TiIrScSi2 in #12 by LDA → density of states N(E) averaged over approximately E_F ± 0.2 eV 0.502 states/eV per atom
dolomite-type Mg0.5Cd0.5CO3 in #148, -3% uniaxial strain along [11-20] by PBEsol → calculated VBM–CBM gap 3.69 eV
W3Mo5Ta in #44 by r2SCAN → unit-cell parameter a 3.173 Å, b-axis lattice constant 9.529 Å, c-axis lattice parameter 9.532 Å, ρ 13.97 g/cm^3, average nearest-neighbour interatomic distance 2.727 Å
Y2Se3 in P-3m1 by LDA → CBM effective mass 0.37 m₀